DFT results

Calculations on the reaction C2H5S2* → C2H4S + S* + H* at a full inhibitor layer of 1,2-ethanedithiol (bound by ethanedithiol + NH2* → C2H5S2* + NH3; 3.4 per nm²) on amorphous Si3N4 with surface densities of 4.3 NH2 and 4.3 NH per nm² (1.16 nm² cell) with transition-state theory on optB88-vdW//r2SCAN+rVV10 (remark: r2SCAN+rVV10 missed its lab check on layers' densities and losses; its edge-sharing tetrahedra may be unusually reactive; one patch of a glass that a learned potential made; other bonds change too; the reference surface relaxed to a lower form; the slab has a lower form) yield a forward Arrhenius activation energy at 250 °C of 2.07 eV, a common logarithm of the forward-reaction rate coefficient in s⁻¹ at 250 °C of -7.6, a log10(k_−1/s⁻¹) for the reverse step at 250 °C of -1.4, an Ea for desorption of the gaseous product (Arrhenius, 250 °C) of 0.58 eV and a lg(k_des/s⁻¹) for gaseous product desorption, T = 250 °C of 10.0.
With transition-state theory on r2SCAN-D4//PBE0-D3(BJ), we obtain for the gas-phase reaction WF6 + SiH4 → WHF5 + SiH3F (remark: not checked against measurements) a log10(k_obs/s⁻¹) under pseudo-first-order conditions, 100 Pa co-reactant, 200 °C of -8.3, a log10(k_obs/s⁻¹) under pseudo-first-order conditions, 100 Pa co-reactant, 300 °C of -6.3 and a log10(k_obs/s⁻¹) under pseudo-first-order conditions, 100 Pa co-reactant, 400 °C of -4.9.
With HSE06, we obtain for V_{Zn}–Ga_{Zn} in monoclinic IGZO (P2/m, no. 10) (Ga and Zn ordered in rows, charge 0, spin 1/2, about Cs symmetry, nucleus: In with 6 O at 2.14 to 2.22 Å, 3.98 Å from the atom with the most spin) (remark: this charge is never the stable one; the isotropic part lacks core polarization) a ¹¹⁵In hyperfine A-tensor eigenvalue with the smallest absolute value of -13.1 MHz, an A(¹¹⁵In) principal value (second largest in magnitude) of -13.6 MHz and a principal ¹¹⁵In hyperfine coupling constant of largest magnitude of -14.1 MHz.
With PBEsol, we obtain for wurtzite ZnO (P63mc) a lattice constant a of 3.236 Å and a lattice constant c of 5.225 Å. Measurements on it find a = 3.25, c = 5.19 Å (zincite).